Q: What does r²SCAN give for CrY<sub>6</sub>Si<sub>2</sub>S<sub>14</sub> (P1, No. 1)?
A: The electron effective mass is 3.50 mₑ.